{"compound": "gaseous CrCl3", "system": "name: chromium trichloride", "method": "ωB97X-D3(BJ)", "center-to-ligand Cr-Cl separation [Å]": 2.119, "angle Cl-Cr-Cl [deg]": 119}
{"compound": "reaction intermediate (CrO2Cl2 + SiH2 → CrO2(SiH2Cl)Cl, insertion, gas phase)", "system": "spin singlet, original and newly formed bonds coexisting", "method": "ωB97X-D3(BJ)", "length of the Cr–Cl bond that is cleaved in the reaction [Å]": 2.34, "MBO of the Cr–Cl bond that breaks in the reaction": 0.62, "Cr-Si bond distance (bond that forms during the reaction) [Å]": 2.61, "Mayer bond order (MBO) of the Cr–Si bond created during the reaction": 0.55, "Si-Cl bond distance (bond that forms during the reaction) [Å]": 2.22, "Mayer bond order (MBO) of the Si–Cl bond created during the reaction": 0.74}